Calculated properties

We ran PBEsol on HfO2: polar orthorhombic HfO2 with 2 H added, in charge state +2, structure 91e0e6 and found that its energy relative to the initial configuration is -0.64 eV.
We ran PBEsol on Si: silicon with 2 B added and 4 Si removed, in charge state −1, structure c706d8 and found that its energy relative to the initial configuration is -0.39 eV.
We ran PBEsol on SiC: 4H-SiC with 1 Al and 3 C added, and 3 Si removed, structure ce632a and found that its energy relative to the initial configuration is -10.14 eV.
When SiO2: α-quartz with 1 O and 3 H added, and 1 Si removed, structure 31ae23 is calculated with PBEsol, the energy relative to the initial configuration is -0.31 eV.